Calculated properties

When berlinite (aluminium orthophosphate) in P3121, no. 152 is calculated with PBEsol (remark: doubtful), the hole mass (harmonic mean over directions) is 3.711 m_e. When calcium strontium tin oxide (CaSrSn2O6) in P4/mmm, no. 123 is calculated with SCAN (remark: doubtful), the hole mass (harmonic mean over directions) is 1.032 m_e. When SnSi6C7 in R3m (+1% biaxial strain in the (11-20) plane) is calculated with PBE, the hole mass (harmonic mean over directions) is 0.605 m_e, the energy relative to the unstrained cell is 3.306 meV/atom and the mean in-plane stress, positive in tension is 4.710 GPa. When hafnium zirconium oxide (Hf2Zr3O10) in I4/mmm, no. 139 is calculated with mBJ (remark: doubtful), the hole mass (harmonic mean over directions) is 0.774 m_e. When scandium aluminum nitride (ScAlN2) in R-3m, no. 166 (ε_biax = +1% in the (11-20) plane) is calculated with TPSS, the hole mass (harmonic mean over directions) is 0.467 m_e. When a 2D sheet of tungsten molybdenum oxide (WMoO6) is calculated with PBEsol+U, the hole mass (harmonic mean over directions) is 1.221 m_e. We ran LDA on Al2TeSe in R3m, no. 160 and found that its hole mass (harmonic mean over directions) is 0.290 m_e. When cadmium lead oxide (CdPbO2) in P4mm, no. 99 (under 1.5 GPa pressure) is calculated with GLLB-SC, the hole mass (harmonic mean over directions) is 0.610 m_e. When otavite (cadmium(II) carbonate) in R-3c, no. 167 (+4.5% biaxial strain in (0001), no Poisson relaxation) is calculated with PBEsol, the hole mass (harmonic mean over directions) is 1.869 m_e, the energy relative to the unstrained cell is 35.36 meV/atom and the mean in-plane stress, positive in tension is 10.22 GPa. When barium strontium hafnium oxide (BaSrHf2O6) in P4/mmm, no. 123 (applied [110]–[001] shear of +3.6%) is calculated with SCAN (remark: doubtful), the hole mass (harmonic mean over directions) is 1.293 m_e. When InGa3TeSe3 in P3m1, no. 156 is calculated with PBE+D3, the hole mass (harmonic mean over directions) is 0.131 m_e. When Mg2Cd2ZnHgTe6 in P1, no. 1 is calculated with r²SCAN+D4, the hole mass (harmonic mean over directions) is 0.268 m_e. When defect chalcopyrite zinc selenogallate in I-4, no. 82 (applied [110]–[001] shear of +0.75%) is calculated with optB88-vdW, the hole mass (harmonic mean over directions) is 0.275 m_e, the energy relative to the unstrained cell is 0.181 meV/atom and the shear stress is 0.288 GPa. We ran GLLB-SC on Sn2SSe3 in P-3m1, no. 164 (+1% biaxial strain in (0001), no Poisson relaxation) and found that its hole mass (harmonic mean over directions) is 0.694 m_e. We ran PBEsol on scandium indium nitride (Sc3In2N5) in R-3m, no. 166 (under uniaxial strain of +2% in the [0001] direction) and found that its hole mass (harmonic mean over directions) is 0.403 m_e, its energy relative to the unstrained cell is 4.909 meV/atom and its uniaxial stress, positive in tension is 6.941 GPa. We ran PBEsol+D3 on K2CaC2O6 in R-3m, no. 166 (under uniaxial strain of +4.5% in the [1-100] direction) (remark: doubtful) and found that its hole mass (harmonic mean over directions) is 2.314 m_e.